Calculated properties

When Al2 S1 Se3 Sn2 [Fmm2] (under uniaxial strain of -4.5% in the [010] direction) is calculated with PET-OMat-S (machine-learned potential), the wavenumber of the lowest-lying optical phonon at the Brillouin zone centre (negative if imaginary) is 49.18 1/cm.

When Se2 Te5 Zn7 [R3m] is calculated with r2SCAN, the wavenumber of the lowest-lying optical phonon at the Brillouin zone centre (negative if imaginary) is 25.31 1/cm.

When Cd1 Hg1 Mg1 Se4 Zn1 [I-4] is calculated with LDA, the wavenumber of the lowest-lying optical phonon at the Brillouin zone centre (negative if imaginary) is 33.20 1/cm.

When Al3 In2 P5 [I-4m2] is calculated with LDA, the wavenumber of the lowest-lying optical phonon at the Brillouin zone centre (negative if imaginary) is 58.38 1/cm.

We ran SevenNet-l3i5 (machine-learned potential) on Ba1 P2 Rh1 Ru1 [I-4m2] and found that its wavenumber of the lowest-lying optical phonon at the Brillouin zone centre (negative if imaginary) is 60.35 1/cm.

We ran r2SCAN on NaMgAsO4 [I-4] (at 10 GPa) and found that its wavenumber of the lowest-lying optical phonon at the Brillouin zone centre (negative if imaginary) is 166.0 1/cm, its relative permittivity ε_r (electronic contribution, averaged over directions) is 2.531, its static refractive index n(0) averaged over directions is 1.591 and its birefringence Δn (n_e − n_o) is -0.025.

We ran EAM (force field) on Al1 Mo1 Ta1 Ti1 [F-43m] and found that its wavenumber of the lowest-lying optical phonon at the Brillouin zone centre (negative if imaginary) is 135.5 1/cm.

When Rb2NaLiZn2Se4 [C222] is calculated with PBEsol, the wavenumber of the lowest-lying optical phonon at the Brillouin zone centre (negative if imaginary) is 51.79 1/cm.

We ran HSE06 on TiS [P-6m2] (+0.75% shear strain between [1-100] and [0001]) and found that its wavenumber of the lowest-lying optical phonon at the Brillouin zone centre (negative if imaginary) is 339.2 1/cm.

When S4 Te1 Zn5 [P3m1] (under uniaxial strain of -3% in the [1-100] direction) is calculated with r2SCAN, the wavenumber of the lowest-lying optical phonon at the Brillouin zone centre (negative if imaginary) is 22.64 1/cm.

When C1 N1 [Pnnm] is calculated with PBEsol, the wavenumber of the lowest-lying optical phonon at the Brillouin zone centre (negative if imaginary) is 288.6 1/cm.

When 2H-BaNiO3 [P63/mmc] (-3% uniaxial strain along [0001], other dimensions held) is calculated with HISS+SOC, the wavenumber of the lowest-lying optical phonon at the Brillouin zone centre (negative if imaginary) is 58.46 1/cm.

When Al1 Co1 Hf4 [I422] is calculated with HSE06, the wavenumber of the lowest-lying optical phonon at the Brillouin zone centre (negative if imaginary) is -83.61 1/cm.

We ran LDA on Cd1 S2 Sn1 [P6_3mc] and found that its wavenumber of the lowest-lying optical phonon at the Brillouin zone centre (negative if imaginary) is 22.92 1/cm.

When Hf3ZrCN3 [Pm-3m] is calculated with SevenNet-l3i5 (machine-learned potential), the wavenumber of the lowest-lying optical phonon at the Brillouin zone centre (negative if imaginary) is 123.9 1/cm.

When L12 TiPd3 ((001) in-plane biaxial strain of +2%) is calculated with MEAM (force field), the wavenumber of the lowest-lying optical phonon at the Brillouin zone centre (negative if imaginary) is 118.6 1/cm.

We ran AM05 on O4 Si1 Ti1 [I-4m2] and found that its wavenumber of the lowest-lying optical phonon at the Brillouin zone centre (negative if imaginary) is 242.5 1/cm.

When B2 Ba1 Si1 Te6 [P1] is calculated with HSE06, the wavenumber of the lowest-lying optical phonon at the Brillouin zone centre (negative if imaginary) is 45.20 1/cm.

We ran PBEsol on C5 Sn3 Ti2 [R3m] and found that its wavenumber of the lowest-lying optical phonon at the Brillouin zone centre (negative if imaginary) is 65.97 1/cm, its relative permittivity ε_r (electronic contribution, averaged over directions) is 12.71, its average lattice thermal conductivity at 300 K is 52.63 W/m-K, its κ_ph(300 K) perpendicular to the c axis is 69.20 W/m-K, its mean phonon thermal conductivity κ_ph at 300 K, excluding phonon-isotope scattering is 65.22 W/m-K and its static refractive index n(0) averaged over directions is 3.565.

When Au1 Br1 Rb2 [Fm-3m] (lattice fixed to that of Cs2AuBr) is calculated with PBEsol, the wavenumber of the lowest-lying optical phonon at the Brillouin zone centre (negative if imaginary) is 41.57 1/cm.

We ran rVV10 on Ge2 S1 Te3 [Cm] ((001) in-plane biaxial strain of +0.8%) (remark: doubtful: a label or description may not fit the structure that was computed) and found that its wavenumber of the lowest-lying optical phonon at the Brillouin zone centre (negative if imaginary) is 45.09 1/cm.

When Al1 Cu2 Sn3 [Fmm2] (under uniaxial strain of -3.6% in the [010] direction, other dimensions fixed) is calculated with PBEsol, the wavenumber of the lowest-lying optical phonon at the Brillouin zone centre (negative if imaginary) is 81.31 1/cm.

When rutile SnO2 [P4_2/mnm] (under uniaxial strain of -0.8% in the [110] direction) is calculated with rigid-ion Morse (force field), the wavenumber of the lowest-lying optical phonon at the Brillouin zone centre (negative if imaginary) is 167.6 1/cm.

We ran HSE06+D3 on S2 Se4 Si1 Sn2 [P3m1] (at a pressure of 3 GPa) and found that its wavenumber of the lowest-lying optical phonon at the Brillouin zone centre (negative if imaginary) is 25.83 1/cm.